Calculated properties

Task: estimate the PBEsol+DMFT result for a neutral vacancy on the Se sublattice (next to 1 Mo and 2 V) in WMo2VSe8 (tungsten molybdenum vanadium selenide) in Pmm2 (periodic cell with 24 atoms).
Answer: maximum long-time d-shell magnetic moment in the paramagnetic phase 0.791 μ_B and max. d-shell μ_inst 1.999 μ_B

Task: estimate the PBEsol+DMFT result for Fe at the Al position (next to 4 Al and 8 Ni) in Ni-Al compound Ni5Al3 in Cmmm (1 of 12 replaced).
Answer: maximum long-time d-shell magnetic moment in the paramagnetic phase 2.387 μ_B and max. d-shell μ_inst 2.627 μ_B

Task: estimate the PBEsol+DMFT result for Al at the Fe position in Mn-Fe-Pt-Ga compound MnFePt4Ga2 in P4/mmm (1 of 4 replaced).
Answer: maximum long-time d-shell magnetic moment in the paramagnetic phase 3.864 μ_B and max. d-shell μ_inst 3.970 μ_B

Q: What does PBEsol+DMFT give for a neutral W-on-vanadium antisite (site 2 of 2) in TaWV2S8 (tantalum tungsten vanadium sulfide) in P3m1 (periodic cell with 36 atoms)?
A: The maximum long-time d-shell magnetic moment in the paramagnetic phase is 0.512 μ_B and the max. d-shell μ_inst is 1.825 μ_B.

Task: estimate the PBEsol+DMFT result for the (110) surface of Ru-Ir-Cu-Al compound RuIrCuAl in P4mm (8.1 Å thin film).
Answer: maximum long-time d-shell magnetic moment in the paramagnetic phase 0.202 μ_B, max. d-shell μ_inst 1.534 μ_B and quasiparticle mass enhancement 1/Z 1.108

Q: What does PBEsol+DMFT give for the Nb-W-Co compound NbW3Co8 in P-4m2?
A: The maximum long-time d-shell magnetic moment in the paramagnetic phase is 0.349 μ_B, the max. d-shell μ_inst is 1.743 μ_B and the quasiparticle mass enhancement 1/Z is 1.438.

Q: What does PBEsol+DMFT give for a neutral O vacancy in Ba2ZrFeO6 in I4/mmm (30-atom cell)?
A: The maximum long-time d-shell magnetic moment in the paramagnetic phase is 4.633 μ_B and the max. d-shell μ_inst is 4.666 μ_B.

Task: estimate the PBEsol+DMFT result for the (100) surface of Sc-Pd-Sn compound Sc2Pd2Sn in P4/mbm (3.7 Å thin film).
Answer: maximum long-time d-shell magnetic moment in the paramagnetic phase 0.018 μ_B, max. d-shell μ_inst 0.742 μ_B and quasiparticle mass enhancement 1/Z 1.006

Q: What does PBEsol+DMFT give for Mo at the Ta position in Ta-Fe-Zn compound TaFe4Zn in F-43m (1 of 4 replaced)?
A: The maximum long-time d-shell magnetic moment in the paramagnetic phase is 0.986 μ_B and the max. d-shell μ_inst is 2.002 μ_B.

Q: What does PBEsol+DMFT give for the Co-Ni compound Co5Ni4 in I4/mmm?
A: The maximum long-time d-shell magnetic moment in the paramagnetic phase is 0.956 μ_B and the max. d-shell μ_inst is 1.655 μ_B.

Q: What does PBEsol+DMFT give for a (111) thin film of Y-Fe-Ga compound Y2FeGa6 (≈15-Å-thick layer with the outermost Ga substituted by Al, indices in the ordered crystal's lattice basis)?
A: The maximum long-time d-shell magnetic moment in the paramagnetic phase is 1.299 μ_B, the max. d-shell μ_inst is 2.019 μ_B and the quasiparticle mass enhancement 1/Z is 2.240.

Q: What does PBEsol+DMFT give for D019 Fe3Ge in P63/mmc?
A: The maximum long-time d-shell magnetic moment in the paramagnetic phase is 1.321 μ_B and the max. d-shell μ_inst is 2.109 μ_B.

Q: What does PBEsol+DMFT give for the (110) surface of Ta-Nb-Cr-Fe compound TaNbCrFe in P4mm (4.3 Å thin film)?
A: The maximum long-time d-shell magnetic moment in the paramagnetic phase is 1.126 μ_B, the max. d-shell μ_inst is 2.315 μ_B and the quasiparticle mass enhancement 1/Z is 1.824.

Task: estimate the PBEsol+DMFT result for the Mn-Fe-Pd-Ni compound MnFe4PdNi4 in P4mm.
Answer: maximum long-time d-shell magnetic moment in the paramagnetic phase 3.292 μ_B and max. d-shell μ_inst 3.498 μ_B

Q: What does PBEsol+DMFT give for a neutral vacancy on the Rh sublattice in layered LiRhO2 (periodic cell with 28 atoms)?
A: The maximum long-time d-shell magnetic moment in the paramagnetic phase is 0.306 μ_B and the max. d-shell μ_inst is 1.202 μ_B.

Q: What does PBEsol+DMFT give for a neutral vacancy on the F sublattice in AgCu2BiF8 (silver copper bismuth fluoride) in I422 (periodic cell with 24 atoms)?
A: The maximum long-time d-shell magnetic moment in the paramagnetic phase is 0.969 μ_B and the max. d-shell μ_inst is 0.990 μ_B.

Q: What does PBEsol+DMFT give for the Ta-Ni compound Ta3Ni in Pm-3n?
A: The maximum long-time d-shell magnetic moment in the paramagnetic phase is 0.064 μ_B, the max. d-shell μ_inst is 1.092 μ_B and the quasiparticle mass enhancement 1/Z is 1.071.

Q: What does PBEsol+DMFT give for NaMoTl2F6 (sodium molybdenum thallium fluoride) in Fm-3m?
A: The maximum long-time d-shell magnetic moment in the paramagnetic phase is 2.852 μ_B and the max. d-shell μ_inst is 2.951 μ_B.

Task: estimate the PBEsol+DMFT result for the Y-Ru-Zn compound YRuZn2 in I4/mmm.
Answer: maximum long-time d-shell magnetic moment in the paramagnetic phase 0.086 μ_B, max. d-shell μ_inst 1.417 μ_B and quasiparticle mass enhancement 1/Z 1.109

Q: What does PBEsol+DMFT give for Cr at the Fe position (12-fold site) in Fe6Ga2N (iron gallium nitride) in P4/mmm (1 of 24 replaced)?
A: The maximum long-time d-shell magnetic moment in the paramagnetic phase is 2.635 μ_B and the max. d-shell μ_inst is 3.198 μ_B.

Q: What does PBEsol+DMFT give for the Y-Ni-Ga-Sn compound Y3NiGa3Sn2 in P-62m?
A: The maximum long-time d-shell magnetic moment in the paramagnetic phase is 0.096 μ_B, the max. d-shell μ_inst is 1.002 μ_B and the quasiparticle mass enhancement 1/Z is 1.093.

Q: What does PBEsol+DMFT give for a neutral vacancy on the Co sublattice (site 1 of 2) in Nb-W-Mo-Co compound NbW2MoCo8 in P-4m2 (periodic cell with 24 atoms)?
A: The maximum long-time d-shell magnetic moment in the paramagnetic phase is 0.502 μ_B and the max. d-shell μ_inst is 1.797 μ_B.

Q: What does PBEsol+DMFT give for NbAuIn in P63/mmc?
A: The maximum long-time d-shell magnetic moment in the paramagnetic phase is 0.391 μ_B, the max. d-shell μ_inst is 1.841 μ_B and the quasiparticle mass enhancement 1/Z is 1.266.

Q: What does PBEsol+DMFT give for a neutral vacancy on the O sublattice (site 1 of 2) in LiRuO3 (lithium ruthenium oxide) in C2/m (periodic cell with 30 atoms)?
A: The maximum long-time d-shell magnetic moment in the paramagnetic phase is 0.658 μ_B and the max. d-shell μ_inst is 1.812 μ_B.

Task: estimate the PBEsol+DMFT result for the (100) surface of CsCuF3 in P4/mbm (12.9 Å film).
Answer: maximum long-time d-shell magnetic moment in the paramagnetic phase 0.965 μ_B and max. d-shell μ_inst 0.986 μ_B

Task: estimate the PBEsol+DMFT result for the (010) surface of TiV2WN2 (titanium vanadium tungsten nitride) in Imm2 (4.2 Å thin film).
Answer: maximum long-time d-shell magnetic moment in the paramagnetic phase 0.281 μ_B, max. d-shell μ_inst 1.854 μ_B and quasiparticle mass enhancement 1/Z 1.301

Q: What does PBEsol+DMFT give for a neutral Se vacancy (next to 2 Cr, 1 Ga and 1 Zn) in Zn2Cr3GaSe8 in R-3m (28-atom cell) (remark: not the ground state)?
A: The maximum long-time d-shell magnetic moment in the paramagnetic phase is 3.984 μ_B and the max. d-shell μ_inst is 4.088 μ_B.

Task: estimate the PBEsol+DMFT result for Zn3HgV4O14 in C2.
Answer: maximum long-time d-shell magnetic moment in the paramagnetic phase 0.035 μ_B and max. d-shell μ_inst 1.471 μ_B

Task: estimate the PBEsol+DMFT result for a two-dimensional crystal of Ni2PTe2 in P63/mmc (3 layers thick).
Answer: maximum long-time d-shell magnetic moment in the paramagnetic phase 0.058 μ_B, max. d-shell μ_inst 1.016 μ_B and quasiparticle mass enhancement 1/Z 1.134

Q: What does PBEsol+DMFT give for the (101) surface of iron indium sulfide in I-42m (14.8 Å thin film)?
A: The maximum long-time d-shell magnetic moment in the paramagnetic phase is 3.321 μ_B and the max. d-shell μ_inst is 3.400 μ_B.

Task: estimate the PBEsol+DMFT result for a (110) thin film of V-Pt compound VPt8 (about 12 Å thick, with palladium in place of the outermost platinum).
Answer: maximum long-time d-shell magnetic moment in the paramagnetic phase 0.368 μ_B, max. d-shell μ_inst 1.907 μ_B and quasiparticle mass enhancement 1/Z 1.085

Q: What does PBEsol+DMFT give for Cd at the Cu position in YCuF6 (yttrium copper fluoride) in R-3 (1 of 4 replaced)?
A: The maximum long-time d-shell magnetic moment in the paramagnetic phase is 1.767 μ_B and the max. d-shell μ_inst is 1.820 μ_B.